Calculated properties

compound	case	method	remark	DOS at the Fermi level in cation layer 7 [per eV per cation]	DOS at the Fermi level in cation layer 8 [per eV per cation]
shorted capacitor of wurtzite Al0.67Sc0.33N (0001) on Pt(111) and under Nb-ended NbN(111)	8 cation planes thick, ordered alloy with zigzag chains of the rarer cation, fcc Pt and rock-salt NbN strained to fit the film, abrupt single-domain model, polarized away from the top interface, planes counted from the interface that the polarization points away from	r²SCAN+rVV10	not checked against measurements; the top electrode is strained by up to 5.0%	0.0091	0.018